{"compound": "TaCu5", "space_group": "No. 189", "method": "r2SCAN meta-GGA", "D(E) averaged from about 0.2 eV below to about 0.2 eV above EF [states/eV per atom]": 0.399, "energy relative to the P4/mmm phase [meV/atom]": 31.34}
{"compound": "Mn3Co5", "space_group": "Pmm2", "system": "+3% biaxial strain in the (001) plane", "method": "r2SCAN meta-GGA", "D(E) averaged from about 0.2 eV below to about 0.2 eV above EF [states/eV per atom]": 0.964, "spin polarisation in the vicinity of the Fermi level [%]": -18.70, "highest spin magnetic moment among all atomic sites [μ_B]": 3.224}
{"compound": "Zr5B4", "space_group": "R-3m", "method": "r2SCAN meta-GGA", "D(E) averaged from about 0.2 eV below to about 0.2 eV above EF [states/eV per atom]": 0.663}
{"compound": "Cu3AsSe4", "space_group": "No. 215", "method": "DFT-LDA", "D(E) averaged from about 0.2 eV below to about 0.2 eV above EF [states/eV per atom]": 0.427}
{"compound": "Co2FeGa", "space_group": "Fm-3m", "method": "MGGAC", "D(E) averaged from about 0.2 eV below to about 0.2 eV above EF [states/eV per atom]": 0.428, "average Fermi velocity [10⁵ m/s]": 4.508, "spin polarisation in the vicinity of the Fermi level [%]": -14.31, "highest spin magnetic moment among all atomic sites [μ_B]": 2.972}
{"compound": "Co5Ni3", "space_group": "No. 119", "method": "r2SCAN meta-GGA", "D(E) averaged from about 0.2 eV below to about 0.2 eV above EF [states/eV per atom]": 0.772, "spin polarisation in the vicinity of the Fermi level [%]": -65.13, "highest spin magnetic moment among all atomic sites [μ_B]": 1.988}
{"compound": "TiRh2Al", "space_group": "No. 225", "method": "DFT (PBEsol)", "D(E) averaged from about 0.2 eV below to about 0.2 eV above EF [states/eV per atom]": 0.832, "average Fermi velocity [10⁵ m/s]": 2.603, "elastic stiffness c11 [GPa]": 197.5, "elastic stiffness c12 [GPa]": 222.6, "elastic stiffness c44 [GPa]": 102.5}
{"compound": "Co2Ag3Al2", "space_group": "No. 12", "system": "-2.4% (001) biaxial strain, out-of-plane dimension fixed", "method": "WC", "D(E) averaged from about 0.2 eV below to about 0.2 eV above EF [states/eV per atom]": 0.643}